DFT results

formula  space group  functional  result
ZrPd6Bi  P4/mmm  r2SCAN  ρ_calc 11.72 g/cm^3; E_compound − E_competing phases 15 meV atom⁻¹; cohesive energy (E_coh) 4.60 eV per atom; N(EF) 0.41 per eV per atom
Cd3SbO4(BO3)  Pna21  r2SCAN  ρ_calc 5.85 g/cm^3; E_compound − E_competing phases 127 meV atom⁻¹; cohesive energy (E_coh) 4.22 eV per atom
HfSi2Ta3  Fmm2, No. 42  r2SCAN  ρ_calc 13.02 g/cm^3; E_compound − E_competing phases 34 meV atom⁻¹; cohesive energy (E_coh) 7.24 eV per atom; N(EF) 0.54 per eV per atom
Ca2GeZn5  Cmcm, No. 63  r²SCAN+rVV10  ρ_calc 5.26 g/cm^3; E_compound − E_competing phases 40 meV atom⁻¹; cohesive energy (E_coh) 2.48 eV per atom; N(EF) 0.51 per eV per atom